| compound | system | theory | remark | initial-state Ga 1s core-level binding energy shift relative to the Ga average in the defect-free film [eV] | change in the atom's initial-state Ga 1s binding energy on introducing the defect [eV] |
|---|---|---|---|---|---|
| amorphous InGaZnO4 of low density (4.75 g/cm³) | Ga atom (bonded to 4 O; 3.29 Å from the defect) at an O vacancy holding two H (charge +2; as one H on metal and a hydroxyl; the missing O was bonded to 2 In and 1 Ga; nearest metals Ga at 1.7 Å, In at 2.0 Å, In at 2.4 Å, Ga at 3.3 Å and Zn at 3.8 Å) | DFT-r2SCAN | not checked against measurements; a learned potential made the glass; without the cell's charged background, about 0.2 eV higher per unit of positive charge; with the core hole its sign may differ | 0.45 | -0.01 |